Computed values

Compound & Symmetry & Case & Functional & Remark & Result \\
\hline
C15 PbAu$_2$ & - & neutral vacant Au site (VAu), calculated in a cell of 24 atoms & DFT (PBE) & - & calculated gap between filled and empty levels 0.000 eV \\
SnSSe & #156 & As on the Se site (AsSe) (site 2 of 3), 1 in every 12 substituted & hybrid DFT (HSE06) & - & calculated gap between filled and empty levels 0.000 eV; net spin moment of the cell 1 μB; largest spin moment on one atom 0.239 μB \\
AlIn$_5$Sb$_6$ & #25 & neutral vacant In site (VIn) (site 2 of 3), calculated in a cell of 24 atoms & revPBE & - & calculated gap between filled and empty levels 0.000 eV \\
GaInPSb & #160 & - & DFT (PBEsol) & - & calculated gap between filled and empty levels 0.000 eV \\
SnSi$_4$C$_5$ & #160 & Sb on the Si site (SbSi) (site 2 of 4), 1 in every 12 substituted & hybrid DFT (HSE06) & - & calculated gap between filled and empty levels 0.000 eV \\
Si$_5$C$_3$ & #215 & neutral vacant Si site (VSi) (next to 4 Si), calculated in a cell of 32 atoms & DFT (PBE) & - & calculated gap between filled and empty levels 0.000 eV \\
Hg$_3$S$_2$Se & #5 & Bi on the S site (BiS), 1 in every 8 substituted & PBE+D3 & doubtful: the moment doesn't fit the electron count, so bands are partly filled on this k-mesh & calculated gap between filled and empty levels 0.000 eV \\
SnTiS$_3$Se & #156 & Sb on the Sn site (SbSn), 1 in every 4 substituted & DFT-LDA & - & calculated gap between filled and empty levels 0.000 eV \\
Si$_6$Ge$_5$Sn & #156 & neutral vacant Ge site (VGe) (site 1 of 5), calculated in a cell of 36 atoms & DFT-LDA & doubtful: the moment doesn't fit the electron count, so bands are partly filled on this k-mesh & calculated gap between filled and empty levels 0.000 eV \\
Mg3ZnO4 & Pmmm & neutral Mg vacancy (site 1 of 2), 32-atom cell & DFT (PBEsol) & - & calculated gap between filled and empty levels 0.000 eV \\
In$_3$P$_2$As & #8 & - & DFT (PBE) & - & calculated gap between filled and empty levels 0.070 eV \\
SnSi7 & Pmm2 & neutral Si vacancy (site 3 of 5), 32-atom cell & DFT (PBE) & - & calculated gap between filled and empty levels 0.000 eV \\
SnSi$_{11}$ & #8 & Ga on the Si site (GaSi) (site 1 of 11), doped with 9.09% gallium & optB88-vdW & - & calculated gap between filled and empty levels 0.000 eV \\
SnGe7Si4 & P3m1 & neutral Ge vacancy (site 2 of 7), 36-atom cell & BLYP & - & calculated gap between filled and empty levels 0.000 eV \\
cubic AlN & #216 & neutral native N interstitial (N$_{\mathrm{i}}$), calculated in a cell of 54 atoms & DFT (r2SCAN) & - & calculated gap between filled and empty levels 1.546 eV \\
Ti3SnO8 & Immm & N substituting for O (site 1 of 3), 12.5% N & DFT (PBEsol) & - & calculated gap between filled and empty levels 0.167 eV \\
epsilon-GaTe & P-6m2 & P substituting for Te (site 1 of 2), 1 in 16 & DFT-LDA & - & calculated gap between filled and empty levels 0.000 eV \\
CdSb & #61 & Al on the Cd site (AlCd), doped with 6.25% aluminum & DFT (PBEsol) & - & calculated gap between filled and empty levels 0.000 eV \\
MoWS$_4$ & #187 & neutral native Mo interstitial (Mo$_{\mathrm{i}}$), calculated in a cell of 24 atoms & B3LYP & - & calculated gap between filled and empty levels 0.000 eV \\
PbGeSi$_{14}$ & #111 & In on the Si site (InSi) (site 5 of 5), 1 in every 28 substituted & optB88-vdW & - & calculated gap between filled and empty levels 0.000 eV \\
Sb$_4$SeTe$_5$ & #12 & Pb on the Sb site (PbSb) (next to 3 Se and 3 Te), 1 in every 12 substituted & DFT (r2SCAN) & - & calculated gap between filled and empty levels 0.000 eV \\
ZnCdSeTe & #160 & Ag on the Zn site (AgZn), 1 in every 7 substituted & DFT-LDA & - & calculated gap between filled and empty levels 0.000 eV \\
rhombohedral Sb$_2$Te$_3$ & #166 & - & DFT-LDA & - & calculated gap between filled and empty levels 0.127 eV \\
hexagonal graphite (C) & - & neutral single vacancy (VC) (site 2 of 2), calculated in a cell of 48 atoms & hybrid DFT (HSE06) & - & calculated gap between filled and empty levels 0.000 eV \\